Calculated properties

Task: estimate the r²SCAN+rVV10 result for the reaction TaCl5 → TaCl4* + Cl* at a full inhibitor layer of butanethiol (bound by BuSH → C4H9* + S* + ½ H2; 2.7 per nm²) on W (110), bare (surface cell area 1.48 nm²) (remark: the inhibitors move aside, over an unknown barrier).
Answer: Bader atomic charge of the Ta atom taking part in the reaction, at the transition state 1.98 e and Bader atomic charge of the Cl atom taking part in the reaction, at the transition state -0.61 e